Simulation summary

| Compound | Space group | Theory | Result |
|---|---|---|---|
| tetragonal Rb$_2$CuBrF$_6$ | I4/mmm | r2SCAN shifted to the HSE06 gap | zero-frequency electronic refractive index 2.09; high-frequency dielectric constant 4.37; index of refraction n for 589 nm light 3.90; optical birefringence (λ → ∞) 0.496; birefringence at 589 nm 2.843; direct absorption edge (α = 1 μm⁻¹) 1.93 eV |
| monoclinic FrAsBrF$_3$ | C2/m | r2SCAN meta-GGA | mean Fr Bader volume 42.8 Å^3; mean As Bader volume 15.8 Å^3; mean Br Bader volume 41.5 Å^3; mean F Bader volume 15.6 Å^3 |
| cubic LiGaCr$_4$Se$_8$ | F-43m | r2SCAN meta-GGA | average electron effective mass 0.21 m_e |
| hexagonal SrAg$_3$Zn | P6$_3$/mmc | r2SCAN meta-GGA | volume-specific absorption cross-section σ$_{abs}$/V of a small sphere in H₂O (400–700 nm) 29 μm²/μm³; volume-specific absorption cross-section σ$_{abs}$/V of a small sphere in H₂O (700–1350 nm) 3.9 μm²/μm³ |
| monoclinic K$_3$CeNp$_2$S$_6$ | C2/m | r2SCAN+rVV10 shifted to the HSE06 gap | theoretical onset–gap separation (E$_{onset}$ − E$_{gap}$) 0.49 eV; direct absorption edge (α = 10 μm⁻¹) 2.36 eV; absorption coefficient at 589 nm from direct transitions 0.67 per μm; theoretical maximum power conversion efficiency of a 0.5 μm thick solar cell from direct absorption 18.2 % |
| Hf5TiIn4 | P4/mmm | r2SCAN meta-GGA | volume-specific absorption cross-section σ$_{abs}$/V of a small sphere in H₂O (400–700 nm) 14 μm²/μm³; volume-specific absorption cross-section σ$_{abs}$/V of a small sphere in H₂O (700–1350 nm) 6.1 μm²/μm³ |
| CaMnOSe | Cmc21 | r2SCAN + spin-orbit coupling | MCA constant 0.10 MJ/m³; MCA energy 0.051 meV per magnetic atom |
| KCuThSe2S | Cmcm | r2SCAN+rVV10 shifted to the HSE06 gap | zero-frequency electronic refractive index 2.43; high-frequency dielectric constant 5.89; index of refraction n for 589 nm light 2.60; optical birefringence (λ → ∞) 0.190; birefringence at 589 nm 0.239; direct absorption edge (α = 1 μm⁻¹) 2.95 eV |
| triclinic CoIrCl$_6$ | P1 | r2SCAN+U+rVV10 | ρ × λ (worst axis) 83.7 ×10⁻¹⁶ Ω m²; transport spin polarization P$_t$ 100 % |
| monoclinic C$_{12}$H$_{12}$Cl$_2$CuN$_8$O$_8$ | C2/m | r2SCAN+rVV10 shifted to the HSE06 gap | direct absorption edge (α = 1 μm⁻¹) 4.93 eV; theoretical onset–gap separation (E$_{onset}$ − E$_{gap}$) 2.03 eV; direct absorption edge (α = 10 μm⁻¹) 5.19 eV; absorption coefficient at 589 nm from direct transitions 0.00 per μm; theoretical maximum power conversion efficiency of a 0.5 μm thick solar cell from direct absorption 0.3 % |
| Sc2FeRh5B2 | P4/mbm | r2SCAN meta-GGA | average interband dielectric loss factor ε″ over the 800–2500 nm band 31 |
| tetragonal Ca$_5$Pt$_3$ | I4/mcm | r2SCAN meta-GGA | theoretical band gap E$_g$ 0.0 eV |
| triclinic C$_{19}$H$_{16}$N$_2$O$_2$S | P-1 | r2SCAN+rVV10 shifted to the HSE06 gap | direct absorption edge (α = 1 μm⁻¹) 2.89 eV; theoretical onset–gap separation (E$_{onset}$ − E$_{gap}$) 0.03 eV; direct absorption edge (α = 10 μm⁻¹) 3.07 eV; absorption coefficient at 589 nm from direct transitions 0.00 per μm; theoretical maximum power conversion efficiency of a 0.5 μm thick solar cell from direct absorption 5.8 % |
| monoclinic PaO(OH)Se | P2$_1$/m | r2SCAN meta-GGA | zz component of the H electric-field-gradient tensor in its principal axis system 3.91 ×10²¹ V/m²; asymmetry parameter η of the H EFG tensor 0.02; magnitude of the H quadrupole coupling constant 0.270 MHz; position of the highest-frequency peak in the hydrogen NQR spectrum 0.204 MHz; zz component of the Se electric-field-gradient tensor in its principal axis system 2.77 ×10²¹ V/m²; asymmetry parameter η of the Se EFG tensor 0.48 |
| tetragonal Sr$_2$Ir$_4$GaSn$_3$ | P-4m2 | r2SCAN meta-GGA | interband part of Im ε(ω) at a photon energy of 0.5 eV 60; interband part of Im ε(ω) at a photon energy of 0.75 eV 52; interband part of Im ε(ω) at a photon energy of 1 eV 38; interband part of Im ε(ω) at a photon energy of 1.25 eV 25; interband part of Im ε(ω) at a photon energy of 1.5 eV 21; interband part of Im ε(ω) at a photon energy of 2 eV 16 |
| monoclinic Ca$_2$Ag$_6$Sn | C2/m | r2SCAN meta-GGA | volume-specific absorption cross-section σ$_{abs}$/V of a small sphere in H₂O (400–700 nm) 25 μm²/μm³; volume-specific absorption cross-section σ$_{abs}$/V of a small sphere in H₂O (700–1350 nm) 3.8 μm²/μm³ |